Computed values

Calculations on Co(CO)3(NO) on Al/Co-terminated CoAl(110) with 4.4 preadsorbed CH3 per nm² (simulation cell of 0.91 nm² in the surface plane) with rev-vdW-DF2 (remark: the layer rearranges into a higher form than its reference, and a lower one may exist) yield a minimum adsorbate–surface O–Co distance of 2.16 Å, a maximum Co-C bond length within the adsorbate of 2.11 Å, a maximum C-O bond length within the adsorbate of 1.19 Å, a Co–N bond length in the adsorbate of 1.86 Å and a N–O bond length in the adsorbate of 1.49 Å.